Simulation summary

Formula	System	Theory	Remark	Net Mo growth per cycle (100 °C) [atoms/nm²]	Net Mo growth per cycle (200 °C) [atoms/nm²]	Net Mo growth per cycle (300 °C) [atoms/nm²]	Net Mo growth per cycle (400 °C) [atoms/nm²]
thermal ALD recipe for Mo on Mo(110) (Mo(acac)3 dose, purge, CH3CH2OH dose, purge)	doses: 10 Pa for 2 s then 100 Pa for 10 s, with 5 s purges, acac: acetylacetonate	a mean-field microkinetic model on optB88-vdW//rev-vdW-DF2 (worse than guessing on published processes)	this model missed its lab check; the precursor already loosens a ligand as it lands; the model has no sink for the precursor's carbon, so any that stays limits growth; no growth of Mo, with solid C favoured; that may be false, as this functional puts deposition too far uphill	0.00	0.00	0.00	0.00